Computed values

| compound | system | method | remark | stable charge with the Fermi level at the VBM of amorphous In3GaZn2O8 [e] | stable charge with the Fermi level at the CBM of amorphous In3GaZn2O8 [e] |
|---|---|---|---|---|---|
| In vacancy near the amorphous Al₂O₃/amorphous In₃GaZn₂O₈ interface | depth in a-In₃GaZn₂O₈ = 2.3 Å, relative to interface 1 | HISS | one site in one model; shallow levels aren't counted; the defect moves or rebonds away from this site; includes a wider rearrangement of the stack | 2 | -3 |
| In vacancy near the amorphous HfO₂/amorphous In₃GaZn₂O₈ interface | depth in a-In₃GaZn₂O₈ = 3.2 Å, relative to interface 1 | r2SCAN | one site in one model; shallow levels aren't counted; includes a wider rearrangement of the stack | 1 | -3 |